Computed values

r²SCAN+U run on Co1 Mn1 O4 in C2/c finished: bulk modulus B_0 = 113 GPa
DFT (r2SCAN) run on O23 Ti12 in C2/m, (1 1 0) facet finished: work function φ = 4.43 eV
DFT (r2SCAN) run on Ca2TiO4 in P21/c finished: volume = 13.5 Å³ per atom
DFT (r2SCAN) run on B4 Fe4 Li1 in P42/n finished: calculated band-gap energy = 0.00 eV
DFT (r2SCAN) run on Pb1 Pd1 Sn1 in Cmce finished: E_f = -0.26 eV atom⁻¹
r²SCAN+rVV10 run on Ba1 C6 in P63/mmc finished: shear modulus μ = 96 GPa, Young's modulus = 238 GPa
r²SCAN+rVV10 run on Ge1 Hg1 Li2 Te4 in I-42m finished: volume = 30.5 Å³ per atom
hybrid DFT (HSE06) run on As3 Bi1 O6 in P4332 finished: calculated direct gap E_g^dir = 4.38 eV